Crystal	System	Functional	Remark	Result
hydroxylated α-Al2O3(0001), with 15.3 bridging OH per nm²	Cl atom (in Cl3Hf; bonded to Hf; accepting an H bond from O; Cl-Hf 2.40 Å; one of 2 alike) of the adsorbed product of the step O-H* + HfCl4 → O-HfCl3* + HCl, coverage 0.73 per nm²	r²SCAN ΔSCF on r²SCAN+rVV10 geometries	its lab check passed, but had no case like this; the product may have lower forms	E$_B$(Cl 2p3/2) (adsorbate-free surface E$_{vac}$ = 0, calibrated to one experimental line) 202.87 eV
α-cristobalite SiO$_2$(101) surface with 4.9 single silanol groups per nm²	Cl atom (in Cl2MoO; bonded to Mo) of the adsorbed product of the step O-MoOCl3* + H → O-MoOCl2* + HCl (earlier: MoOCl4 binds at O-H and loses Cl as HCl), areal coverage of 0.61 per square nanometer	HSE06 ΔSCF on r²SCAN+rVV10 geometries	its lab check passed, but had no case like this; the product may have lower forms	E$_B$(Cl 2p3/2) (adsorbate-free surface E$_{vac}$ = 0, calibrated to one experimental line) 204.42 eV
bare a-InGaZnO$_4$ surface	Cl atom (bonded to 2 Zn of the surface) of reacted Cl2 (split into Cl (on Zn) and Cl (on O and Zn)), areal coverage of 0.86 per square nanometer	PBEsol ΔSCF on r²SCAN+rVV10 geometries	its lab check passed, but had no case like this; one small patch, and a learned potential made the glass; other products may be lower	E$_B$(Cl 2p3/2) (adsorbate-free surface E$_{vac}$ = 0, calibrated to one experimental line) 205.00 eV
β-Si$_3$N$_4$(0001) termination carrying 6.0 NH$_2$ + 6.0 NH per nm²	Cl atom (in Cl3Si; bonded to Si; one of 3 alike) of the adsorbed product of the step N-H* + SiCl4 → N-SiCl3* + HCl, areal coverage of 0.67 per square nanometer	r²SCAN ΔSCF on r²SCAN+rVV10 geometries	its lab check passed, but had no case like this; the product may have lower forms	E$_B$(Cl 2p3/2) (adsorbate-free surface E$_{vac}$ = 0, calibrated to one experimental line) 204.57 eV
Ru(0001), with a quarter layer of O in hcp hollows (2×2)	Cl atom (in BCl2; bonded to B, and to Ru of the surface) of reacted BCl3 (split into BCl2 (on O and Ru) and Cl (on Ru)), coverage 0.99 per nm²	RPBE ΔSCF on r²SCAN+rVV10 geometries	its lab check passed, but had no case like this; other products may be lower	Cl 2p3/2 core-electron binding energy (CEBE) from E$_F$ on a scale anchored to one measured line 199.53 eV
chlorine-passivated Si(100)-2×1 surface with a single Cl on every dimer atom	surface Cl atom (bonded to Hf of the adsorbate; 3.2 Å above the adsorbate-free surface's top heavy atom) beside reacted HfI4 (split into ClHfI3 (with Cl from the slab, with no bond to the surface) and I (on Si)), areal coverage of 0.85 per square nanometer	r²SCAN ΔSCF on r²SCAN+rVV10 geometries	its lab check passed, but had no case like this; other products may be lower	E$_B$(Cl 2p3/2) (adsorbate-free surface E$_{vac}$ = 0, calibrated to one experimental line) 204.78 eV
gaseous chlorine (Cl2)	Cl atom (bonded to Cl; one of 2 alike), isolated molecule	PBEsol ΔSCF on r²SCAN+rVV10 geometries	-	Cl 2p3/2 BE (vs. E$_{vac}$, one-point calibration to experiment) 207.91 eV; Cl 2p3/2 binding energy shift relative to Cl bonded to H in gas-phase HCl 0.52 eV
clean Si-Co-Si trilayer-terminated CoSi$_2$(111)	Cl atom (bonded to Ta; Cl-Ta 2.36 Å) of intact adsorbed TaCl5, areal coverage of 0.91 per square nanometer	PBEsol ΔSCF on r²SCAN+rVV10 geometries	its lab check passed, but had no case like this; at best metastable, as a reacted form is lower; a charge-transfer final state, so the main line may lie higher	Cl 2p3/2 core-electron binding energy (CEBE) from E$_F$ on a scale anchored to one measured line 197.84 eV
orthorhombic Hf$_{0.5}$Zr$_{0.5}$O$_2$ capacitor with TiN(111) electrodes and an excess of 5.6 oxygen atoms per nm²	added Cl atom (bonded to 3 Ti at 2.43 to 2.56 Å and 3 Zr at 2.52 to 3.10 Å; 1.6 Å into the orthorhombic Hf0.5Zr0.5O2 from the electrode's outer plane that the polarization points away from) at Cl on O's site (1.6 Å into the orthorhombic Hf0.5Zr0.5O2 from the electrode's outer plane that the polarization points away from) in a stack	PBEsol ΔSCF on r²SCAN geometries	atoms' shifts narrowly missed their lab check; one small model of the interface; the oxide has a head-to-head domain wall; the oxide's binding energies are probably too high	BE(Cl 2p3/2) from the Fermi level after calibration against a single measured line 201.12 eV
bare Co(0001)	Cl atom (bonded to Mo, and to 2 Co of the surface) of intact adsorbed MoO2Cl2, coverage 1.19 per nm²	PBEsol ΔSCF on r²SCAN+rVV10 geometries	its lab check passed, but had no case like this; partly dissociated, with a bond stretched by over 18%; at best metastable, as a reacted form is lower	Cl 2p3/2 core-electron binding energy (CEBE) from E$_F$ on a scale anchored to one measured line 198.74 eV
0.5 ML O(3-fold hollow)/Mo(110)-(2×1)	Cl atom (bonded to Al, and to Mo of the surface; one of 2 alike) of intact adsorbed AlCl3, areal coverage of 0.89 per square nanometer	r²SCAN ΔSCF on r²SCAN+rVV10 geometries	its lab check passed, but had no case like this; at best metastable, as a reacted form is lower	Cl 2p3/2 core-electron binding energy (CEBE) from E$_F$ on a scale anchored to one measured line 199.19 eV
(OH + H)/Ge(100)-(2×1) (one pair per dimer, all OH on one side of the row)	Cl atom (no bond to the surface; accepting 2 H bonds from O) of reacted SiMe3Cl (split into C3H9Si (on O) and Cl (with no bond to the surface)), areal coverage of 0.78 per square nanometer	r²SCAN ΔSCF on r²SCAN+rVV10 geometries	its lab check passed, but had no case like this; other products may be lower	E$_B$(Cl 2p3/2) (adsorbate-free surface E$_{vac}$ = 0, calibrated to one experimental line) 202.29 eV